First-principles data

Within RPBE//r2SCAN+rVV10, the reaction Si2H6(g) → Si2H5* + H* (dissociative adsorption) at two neighbouring rebonded atoms at a step's foot (bare Si and bare Si) on otherwise H-terminated Si(001)-(2×1) with rebonded SB steps (A = 4.73 nm² per surface cell) (remark: not checked against measurements) is found to have an adsorption energy before reaction (negative if bound) of 0.23 eV and an energy of the product relative to the separated reactants of -1.91 eV.
Within RPBE-D3//r2SCAN+rVV10, ZrCl4 on an a-HfO2 surface with an OH density of 6.7 nm⁻² (non-dissociative adsorption, θ = 0.84 nm⁻²) (remark: not checked against measurements; one small patch, and a learned potential made the glass; a bond of the surface opens) is found to have an adsorption energy, negative when adsorption is favourable of -1.97 eV.
Within hybrid DFT (HSE06), interstitial O near the a-HfO2/a-InGaZn4O7 interface (1.9 Å deep in the a-HfO2 layer measured from interface 1, with bonds to 2 Hf and 1 O when charged +2, and to 4 Hf when charged -2) (remark: one site in one model; shallow levels aren't counted) is found to have a most stable defect charge state with the Fermi energy at the amorphous InGaZn4O7 valence-band edge of 2 e and a q at EF = E_CBM of amorphous InGaZn4O7 of -2 e.
The etch reaction Ru(s) + 5 CO(g) → Ru(CO)5(g) of Ru(s) (space group P63/mmc) was studied in rev-vdW-DF2//r2SCAN+rVV10 (remark: only r2SCAN+rVV10 has a lab check's verdict), where its overall energy of reaction per atom etched equals -3.42 eV.
An O atom (bonded to 2 In and 2 Ga; 2.62 Å from the defect) at an O vacancy holding one H (charge -1; as H on metal; the missing O was bonded to 2 In and 2 Ga; nearest metals Ga at 1.8 Å, Ga at 2.2 Å, In at 2.3 Å, In at 2.3 Å and Ga at 3.4 Å) in amorphous In-Ga-Zn-O (In:Ga:Zn = 4:1:1) was studied in HSE06 on r2SCAN geometries (remark: such values missed their lab check; a learned potential made the glass; the structure isn't a minimum in HSE06; it may ionize in a larger cell; metals trap two of the electrons, and in HSE06 such forms are almost never as stable as charge +1), where its electric quadrupole coupling constant C_Q of the O-17 nucleus equals 2.72 MHz.
Within LDA on r2SCAN geometries, the I1-type BSF on (0001) in aluminum nitride (AlN) (space group P63mc) (ε∥ = +2% (biaxial, in-plane, tension positive)) is found to have an electron potential-energy step across the fault, towards the cation face of -0.355 eV.
Within r2SCAN+rVV10, the etch step (*Ge)(*GeH)2GeH + H2O(g) → (*GeH)2GeH(OH) + *GeH (H2O breaking the Ge-Ge back bond) on Ge(110):H (1 H per top Ge) (simulation cell of 1.36 nm²) (remark: the saddle covers only a later part of the step) is found to have a ZPE(TS) − ZPE(adsorbed reactant) of -0.08 eV and a transition-state ZPVE relative to that of the separated reactants of -0.05 eV.
An O atom (bonded to 1 In and 3 Zn; 3.85 Å from the defect) at interstitial H (charge +1; as a hydroxyl; nearest metals Zn at 2.3 Å, In at 2.6 Å, In at 2.6 Å, Zn at 2.6 Å and In at 2.9 Å) in amorphous oxide of In and Zn in the atomic ratio 2:1 was studied in LAK on r2SCAN geometries (remark: such values missed their lab check; a learned potential made the glass), where its electric quadrupole coupling constant C_Q of the O-17 nucleus equals -2.60 MHz.